Crystal, System, Method, Remark, Shortest Mg-O distance from the solute [Å], net atomic charge of the Mg solute (Bader) [e], Volume of the Voronoi polyhedron around the Mg solute [Å³]
Mg substitution for Al at the coincidence-lattice interface between RuAl(110) and O-terminated α-quartz SiO2(0001), "solute at its lowest-energy site, one per 1.26 nm², with SiO2 strained 1.1% and -1% to fit a 10:6 surface-cell match at 0° rotation", r2SCAN, "an idealized interface, with no sites tried inside the SiO2; the partner has distorted; may not be fully relaxed; the host has moments that may be an artifact; the interface was relaxed in a higher electronic state", 2.01, 1.71, 14.5